SrMgAu2Si2 (No. 164) / r²SCAN+SOC / average DOS within approximately ±0.2 eV of the Fermi level: 0.339 states/eV per atom
CdCl2 (No. 156) / rVV10 / min. optical phonon freq. at Γ (imag. as negative): 21.92 cm-1
Y3HfO (No. 221) / LAK / calculated band gap: 0.0 eV
Zn3SeTe2 (No. 119) / DFT-PBEsol / mean atomic volume: 26 Å^3/atom
Ga4BAs5 (R3m) / AM05 (remark: doubtful: it includes the strain energy of another functional's geometry) / ΔEf: -0.2 eV atom⁻¹
double perovskite Sr2AlNbO6 / DFT-r2SCAN / calculated band gap: 3.5 eV
RuRhP (No. 216) / SevenNet-l3i5 (machine-learned potential) / polycrystalline longitudinal sound velocity: 6.072 km s⁻¹ / aggregate shear-wave velocity VS: 2.499 km s⁻¹ / Debye temperature ΘD from the average sound velocity: 344.3 K
2H-CuAlO2 / HSEsol / calculated band gap: 3.6 eV
Si3C (No. 12), (001)-plane biaxial strain: -1.5% / optB86b-vdW / calculated band gap: 0.0 eV
Hf2N2Se (P-3m1) / HSEsol / calculated band gap: 1.3 eV
Al4TeSe2S (No. 6) / HSE06+D3(BJ) / maximum zone-centre phonon frequency ω_max of the modelled cell: 481.1 cm-1
CdCrF6 (No. 148) / DFT-PBEsol / ΔEf: -2.3 eV atom⁻¹
ordered CdS0.2Te0.8 (No. 82), +3.38% shear deformation between [001] and [110] / DFT-HSE06 / mean NN distance: 2.700 Å / shortest Te nearest-neighbour distance: 2.820 Å / longest Te bond length in the first coordination shell: 2.864 Å
Ba3MgSe4 (Pm-3m) / DFT-PBEsol / ΔEf: -1.7 eV atom⁻¹
Ta4Ge3Sn (Pm) / r²SCAN+SOC / mean atomic volume: 19 Å^3/atom
ordered ReSe1.5Te0.5 (No. 187) / r²SCAN+rVV10 / volumetric mass density: 9.289 g cm⁻³ / mean NN distance: 2.555 Å / lattice parameter a: 3.436 Å / unit-cell edge length c: 25.77 Å / Re-site bond length averaged over the 6 nearest neighbours: 2.555 Å
CsClBr6 (R-3m) / DFT-PBEsol (remark: without LO-TO splitting) / highest optical phonon frequency at Γ: 265 cm-1
ordered NbSe0.5S1.5 (No. 8) / r²SCAN+D3(BJ) / mean interatomic distance between selenium and its 3 nearest neighbouring atoms: 2.607 Å / mean interatomic distance between sulfur and its 3 nearest neighbouring atoms: 2.471 Å
In2B3N5 (I-4m2) / r²SCAN0 / calculated minimum direct band gap: 2.787 eV
B2PSb (No. 160), under uniaxial strain of +1% in the [0001] direction / DFT-PBEsol / mean atomic volume: 15 Å^3/atom
Mg3ZnO4 (C2/m), +1.6% biaxial strain in the (010) plane, other dimensions held / HSE06+BSE / refractive index at 589 nm including excitonic effects: 1.930
Zr3Ir2RhAl3 (No. 189) / DFT-PBEsol / bulk modulus B0: 173 GPa
ordered Ga0.2Al0.8N (No. 71), under uniaxial strain of +3% in the [010] direction / HSE06+BSE / refractive index at 589 nm including excitonic effects: 2.365
Mg2Cd2Se3Te (No. 6) / SG4 / bulk modulus B0: 46 GPa
LuTaS4 (C2/c), +1% uniaxial strain along [001] / DFT-HSE06 / calculated minimum direct band gap: 1.414 eV / E_strain: 0.879 meV/atom / σ (uniaxial, tension positive): 1.339 GPa
Hf2TiRh3 (No. 123) / DFT-PBEsol / ΔEf: -0.8 eV atom⁻¹
ZnHg4SSe4 (Imm2), on the lattice of ZnCd4SSe4 / DFT-r2SCAN / mean NN distance: 2.569 Å / Hg-site bond length averaged over the 4 nearest neighbours: 2.637 Å
B3 BeSe, +3% biaxial (001) strain at constant perpendicular cell length / DFT-PBEsol / calculated minimum direct band gap: 3.743 eV [observed: unstrained BeSe (zincblende, F-43m): smallest direct gap = 5.5 eV (direct gap at zone centre)]
Rb3Cr3SeS5 (No. 8) / DFT-PBEsol / Poisson's ratio from the Hill-averaged bulk and shear moduli: 0.256 / polycrystalline longitudinal sound velocity: 4.911 km s⁻¹ / aggregate shear-wave velocity VS: 2.812 km s⁻¹ / Debye temperature ΘD from the average sound velocity: 335.8 K
MgCd2HgTe4 (No. 6) / GLLB-SC / reciprocal of the direction-averaged inverse hole effective mass: 0.206 m0
Sr3Lu4O9 (No. 146) / DFT-r2SCAN / mean atomic volume: 15 Å^3/atom
TiPdPtAu (No. 119) / DFT (LDA) / average DOS within approximately ±0.2 eV of the Fermi level: 0.408 states/eV per atom / average vF: 4.638 10⁵ m/s